First-principles data

r²SCAN predicts that SrCu₃SbO₅ (C2/m) has an atomic volume of 14.7 Å^3/atom.